Calculated properties

Decohesion at a (111) layer of lanthanum atoms substituting for aluminum in cubic aluminium (space group Fm-3m, #225) (3.63 La per nm² or 1 per 4 primitive cells of the plane, neutral cell, cut between atomic planes 2.30 Å apart) was studied in DFT-r2SCAN (remark: the guests by themselves already part the crystal), where its unrelaxed cleavage energy at full separation equals 1.650 J m⁻².

Within DFT-PBEsol, decohesion at a (0001) layer of molybdenum atoms substituting for cobalt in hexagonal cobalt metal (space group P6₃/mmc, #194) (4.78 Mo per nm² or 1 per 4 primitive cells of the plane, neutral cell, cut between atomic planes 1.98 Å apart) is found to have an unrelaxed E_sep (opening δ = 2.2 Å) of 4.886 J m⁻² and an unrelaxed cleavage energy at full separation of 5.273 J m⁻².